| compound | case | functional | remark | core-level Co 2p3/2 binding-energy shift (relative to the substrate's own line) [eV] |
|---|---|---|---|---|
| clean Co(0001) | surface Co atom (bonded to 9 Co, and to O of the adsorbate; 0.2 Å above the adsorbate-free surface's top heavy atom; one of 6 alike) beside reacted MeSO3H (split into CH3O2S (on Co) and OH (on Co)), surface coverage 1.19 nm⁻² | PBEsol ΔSCF on r²SCAN+rVV10 geometries | its lab check passed, but had no case like this; other products may be lower; about the mean of a spin-split line | -0.19 |